Calculated properties

| compound | symmetry | system | method | remark | result |
|---|---|---|---|---|---|
| the gas-phase reaction ZnCl2(SMe2) → ZnCl2 + Me2S | - | - | r2SCAN-D4//PBE0-D3(BJ) | not checked against measurements | bond dissociation enthalpy at 298 K 78.4 kJ/mol |
| Ir grown on Ir(211) by thermal ALD with alternating CpIr(CO)2 and H2 pulses | - | doses: 10 Pa for 2 s then 100 Pa for 10 s, with 5 s purges | a mean-field microkinetic model on r2SCAN+rVV10//rev-vdW-DF2 (worse than guessing on published processes) | this model missed its lab check; every site acts as a step edge in the model; the precursor already loosens a ligand as it lands; the model has no sink for the precursor's carbon, so any that stays limits growth; the window has gaps | lowest temperature of the ALD window (scanned from 50 to 400 °C) 100 °C |
| wurtzite AlN | P63mc | Gd at the Al position, defect charge q = 0, n_def = 1 × 10^20 cm^-3, orientation-averaged | PBEsol (partly with r2SCAN force constants) + T-matrix and Boltzmann transport | the same calculation in r2SCAN missed its lab check | lattice thermal conductivity at 300 K (with only the defect's mass change) 117 W/(m K); lattice thermal conductivity at 300 K (with only the defect's force-constant change) 159 W/(m K) |
| SiH(NMe2)3 adsorbed on bare Ti(0001) | - | molecular adsorption, coverage 0.84 nm⁻² | rev-vdW-DF2 | the program warned about an electronic state; at best metastable, as a reacted form is lower in r2SCAN+rVV10 | shortest bond from adsorbate N to surface Ti 2.27 Å |
| Hf(NMe2)4 adsorbed on bare rutile TiO2(110) | - | molecular adsorption, coverage 0.87 nm⁻² | r2SCAN+rVV10 | partly dissociated, with a bond stretched by over 18%; the gap nearly closes, so it's sensitive to the cell and method; at best metastable, as a reacted form is lower in r2SCAN+rVV10 | net Bader charge on the adsorbate 0.45 e; vacuum level shift on adsorption -0.95 eV |
| InGaZnO4 | P2/m | Li on Zn's site next to a vacancy of In, with its cations ordered, on the In site with 6 O neighbours at a mean 2.19 Å, net spin 1 μB at charge -1 and 2 μB at charge -2, in a metastable form at charge -1 | HSE06 | may be a broken-symmetry spin state; one charge is never the lowest (negative U) | transition level above valence band (-1/-2) 0.88 eV; transition level below conduction band (-1/-2) 2.14 eV |
| indium gallium oxide (amorphous, 3 In per 1 Ga) | - | O atom (neighbours In at 2.05 Å (which has 5 O), In at 2.09 Å (6 O), In at 2.25 Å (6 O), In at 2.47 Å (6 O)), no defects, quench no. 1, restructured to lower energy, spectral broadening 1 eV, energy calibration based on the experimental peak position of ZnO | r2SCAN with a full core hole | not checked against measurements; a learned potential made the glass | peak cross-section of the O K-edge absorption (1st of 3 peaks) 0.87 Mb; peak cross-section of the O K-edge absorption (2nd of 3 peaks) 0.79 Mb; peak cross-section of the O K-edge absorption (3rd of 3 peaks) 0.70 Mb |
| 4H-SiC | P63mc | interstitial H next to interstitial H, in its lowest form at each charge | DD-r2SCAN | the pair may not be bound; not checked against measurements | transition level above valence band (0/-2) 2.90 eV; pressure coefficient of the transition level's height above the valence band (0/-2) 4 meV/GPa; pressure coefficient of the transition level's depth below the conduction band (0/-2) -1 meV/GPa |
| Cl-covered Si(111) | - | reaction P(SiH3)3(g) + Cl* → P(SiH3)2* + SiH3Cl(g) (exchange with a surface group; the two bonds swap partners) at a surface Si atom, 1.15 nm² cell | transition-state theory on HSE06-D3(BJ)//r2SCAN+rVV10 | not checked against measurements | log10 of the rate constant of crossing the barrier in s⁻¹ (from the adsorbed state, 800 °C) -5.3; log10 of the rate constant of crossing the barrier in s⁻¹ (from the adsorbed state, 1000 °C) -3.2 |
| T-phase (P42/nmc) HfO2 (101) film with 6 layers of metal ions and vacuum on both sides | - | indices referred to a 3.6 × 3.6 × 5.2 Å cell, clean surfaces, 1 Mg substituting for Hf and 1 O vacancy per 45 Å² surface cell, dopants in the top cation layer | r2SCAN on r2SCAN+rVV10 geometries | the same calculation in r2SCAN+rVV10 missed its lab check; includes the doped film's leaving its phase; includes the doped film's leaving its phase with the dopants in the middle | segregation energy from the film's middle (negative if favorable) -0.870 eV per Mg |
| an isolated pair of neutral Cl and Cr atoms | - | lowest electronic state found, head-on collision, by centre-of-mass energy | scalar-relativistic Hartree-Fock | not checked against measurements | distance of closest approach (at 1 eV) 1.734 Å; distance of closest approach (at 3 eV) 1.651 Å; distance of closest approach (at 10 eV) 1.474 Å; distance of closest approach (at 30 eV) 1.227 Å; distance of closest approach (at 100 eV) 0.928 Å; distance of closest approach (at 300 eV) 0.703 Å |
| Si dangling bond (backed by three N) with added O near the interface of SiO2 on Si3N4 | - | a-Si3N4 side of interface 1, d = 2.0 Å | HSE06 | one site in one model; shallow levels aren't counted; a lower structure may be missing; the defect moves or rebonds away from this site | stable charge with the Fermi level at the VBM of amorphous Si3N4 0.00 e; stable charge with the Fermi level at the CBM of amorphous Si3N4 -1 e |